Within HISS, InLuZn (P-62m) (remark: doubtful) is found to have a density of states within about 0.2 eV of the Fermi level of 0.212 states/eV per atom. Within r2SCAN+rVV10+SOC, La2Zn2Sn (Immm) is found to have a density of states within about 0.2 eV of the Fermi level of 0.916 states/eV per atom. PdNa3 (I4/mmm) was studied in DFT-HSE06, where its density of states within about 0.2 eV of the Fermi level equals 0.277 states/eV per atom and its mean Fermi velocity equals 8.400 10⁵ m/s. Within DFT-HSE06, Bi3Sb2S (P-3m1) is found to have a density of states within about 0.2 eV of the Fermi level of 0.530 states/eV per atom.